Computed values

- gamma-Si<sub>3</sub>N<sub>4</sub>, N vacancy (V<sub>N</sub>): DFT-HSE06 (3+/2+) level relative to the valence band maximum 1.05 eV, (3+/2+) level's depth below the conduction band minimum 3.70 eV, (2+/+) level relative to the valence band maximum 1.25 eV, (2+/+) level's depth below the conduction band minimum 3.50 eV, (+/0) level relative to the valence band maximum 3.93 eV, (+/0) level's depth below the conduction band minimum 0.82 eV
- B2CS (space group I-42d), Si on B's site: DFT-HSE06 (+/0) level relative to the valence band maximum 2.15 eV, (+/0) level's depth below the conduction band minimum 0.07 eV